First-principles data

Task: estimate the hybrid DFT (HSE06) result for monoclinic Ag₃LaGa₂O₆ [C2/m] ([100] axis strained uniaxially by -1%).
Answer: theoretical lowest direct band-gap energy E_dir 2.266 eV, total energy per atom referenced to zero strain 0.659 meV atom⁻¹ and uniaxial stress σ (positive in tension) -1.501 GPa

Task: estimate the PBEsol+D3(BJ) result for monoclinic C₆H₉N₃S₂ [P2₁] (under 0.5 GPa pressure).
Answer: directionally averaged hole effective mass (harmonic mean) 4.103 mₑ

Task: estimate the DFT (PBEsol) result for monoclinic TiWCoAl₆ [P2].
Answer: cell volume per atom 14.7 Å³ per atom

Q: What does DFT (PBEsol) give for ZrTiGe2Se2 [P4mm] (on the lattice of ZrTiSi2Se2)?
A: The polycrystalline shear modulus in the Voigt-Reuss-Hill approximation is 89.05 GPa, the polycrystalline Young's modulus (Hill) is 220.9 GPa, the c11 is 256.2 GPa, the c12 is 108.4 GPa, the c13 is 91.12 GPa and the c33 is 196.1 GPa.

Q: What does hybrid DFT (HSE06) give for hexagonal HfNi₆Zn [P6̄m2]?
A: The theoretical bandgap is 0.00 eV.

Task: estimate the DFT (PBEsol) result for rhombohedral MnFe₃Si₄ [R3] (-0.8% (0001) biaxial strain).
Answer: N(E) within ~0.2 eV of E_F 0.777 states/eV per atom, spin polarization ratio near the Fermi energy -20.18 % and average in-plane stress (tensile positive) -4.179 GPa

Task: estimate the HSE06+D3(BJ) result for trigonal Cd₂Al₂S₄Se [P3̄m1].
Answer: theoretical bandgap 1.41 eV

Task: estimate the AM05 result for ZrTa3 [Fm-3m].
Answer: N(E) within ~0.2 eV of E_F 1.532 states/eV per atom and ⟨v_F⟩ 4.795 10⁵ m/s

Task: estimate the GFN1-xTB (tight binding) result for beta-Si3N4 [P63/m] (-1.6% uniaxial strain along [0001]).
Answer: m_e* 1.20 mₑ
In the lab, Si3N4 (amorphous) shows an electron mass of 0.5 m_e (film, approximate value).

Task: estimate the WC result for Hf3Co2Ni2Si5 [Pmm2] (remark: doubtful: it includes the strain energy of another functional's geometry).
Answer: heat of formation -0.64 eV atom⁻¹

Task: estimate the hybrid DFT (HSE06) result for orthorhombic Ba₂HgSbBi [Cmc2₁] (-1.5% (001) biaxial strain).
Answer: theoretical lowest direct band-gap energy E_dir 0.264 eV

Q: What does DFT-LDA give for monoclinic Be₂F₃I [Cm] (ε = +1.5% along [010], all other strain components zero)?
A: The theoretical bandgap is 4.97 eV.